DFT-HSE06 run on rhombohedral Y2TeS (R-3m) finished: energy of formation = -1.89 eV per atom
DFT-HSE06 run on tetragonal PtIrRh6 (P4/mmm) finished: calculated band gap = 0.00 eV
DFT-HSE06 run on Pb4Po3Te (Pm-3m) finished: volume = 36.2 Å³ per atom
MS-B86bl run on VW (Cmmm) finished: density of states within about 0.2 eV of the Fermi level = 0.917 states/eV per atom, mean Fermi velocity = 4.942 10⁵ m/s
DFT-r2SCAN run on rhombohedral GeSb2Te4 (R-3m), (0001) biaxial strain, ε = +3% finished: volume = 30.4 Å³ per atom
DFT-HSE06 run on cubic Hg3MnSe4 (P-43m), AFM, alternating (110) planes finished: largest spin moment on one atom = 4.418 μB
DFT-HSE06 run on rhombohedral RbClF6 (R-3m), using the KClF6 cell parameters finished: mean distance to the nearest neighbour = 1.932 Å, mean distance from the Rb site to its 12 nearest neighbours = 3.080 Å
SevenNet-0 (machine-learned potential) run on Eu2Zn7Al (P-4m2) finished: shear modulus (Hill average) = 11.92 GPa, Young's modulus (Hill average) = 33.21 GPa, elastic constant C11 = 58.74 GPa, elastic constant C12 = 41.34 GPa, elastic constant C13 = 50.75 GPa, elastic constant C33 = 78.27 GPa
DFT-r2SCAN run on rhombohedral Al4CuCo2Ru (R-3m) finished: density of states within about 0.2 eV of the Fermi level = 0.694 states/eV per atom
DFT-HSE06 run on tetragonal Pd2BaSb2 (I4/mmm), uniaxially strained by +1.2% along [100] finished: calculated band gap = 0.00 eV
SCAN run on hexagonal Pb3Pd2RuMg3 (P-62m) finished: density of states within about 0.2 eV of the Fermi level = 0.439 states/eV per atom
optB86b-vdW run on tetragonal MoTa7 (I4/mmm) finished: density of states within about 0.2 eV of the Fermi level = 1.226 states/eV per atom
PBEsol+D3(BJ) run on monoclinic SrClI (C2/m) finished: energy of formation = -2.56 eV per atom
DFT-HSE06 run on orthorhombic PdIr3Mn (Imm2), using the MnCo3Pd cell parameters (remark: doubtful: it relaxed to a cell whose proportions differ from the given one's by over 8%) finished: calculated band gap = 0.00 eV
PET-OMat-S (machine-learned potential) run on monoclinic Ga5InNi4 (Cm) finished: shear modulus (Hill average) = 56.75 GPa, Young's modulus (Hill average) = 146.2 GPa, Poisson's ratio (Hill average) = 0.288, longitudinal speed of sound in a polycrystal = 4.926 km/s, transverse speed of sound in a polycrystal = 2.687 km/s, elastic Debye temperature = 363.8 K
PET-OMat-S (machine-learned potential) run on tetragonal InLi2Ce (P4/mmm) (remark: doubtful: it relaxed to a cell whose proportions differ from the given one's by over 8%) finished: bulk modulus = 24 GPa
DFT-r2SCAN run on Pt4Al5Ge (Cmmm) finished: density of states within about 0.2 eV of the Fermi level = 0.278 states/eV per atom
r2SCAN+SOC run on orthorhombic TaLaO4 (Pbca) finished: mean electron mass = 0.59 electron masses
MACE-MPA-0 (machine-learned potential) run on trigonal OsNb2 (P-3m1) finished: bulk modulus = 305 GPa
DFT-PBEsol run on Cd6Be2Se5Te3 (P3m1) (remark: doubtful: the gap is so narrow that the bands may be crossed or inverted) finished: calculated smallest direct gap = 0.060 eV
WC run on Rh2Pd3 (R-3m), at 4 GPa finished: density of states within about 0.2 eV of the Fermi level = 1.729 states/eV per atom
DFT-HSE06 run on calcium ferrite-type Al2CaO4 (Pnma), P = 12 GPa finished: calculated smallest direct gap = 6.814 eV, hole mass (harmonic mean over directions) = 1.270 m_e
DFT-PBEsol run on tetragonal CdCuAgSiSe4 (I-4) finished: lattice constant a = 5.794 Å, lattice constant c = 11.17 Å, density = 5.561 g/cm³, mean distance to the nearest neighbour = 2.399 Å
BEEF-vdW run on Pb2CaNP (P4/mmm), on the lattice of Pb2CaNAs finished: density of states within about 0.2 eV of the Fermi level = 0.371 states/eV per atom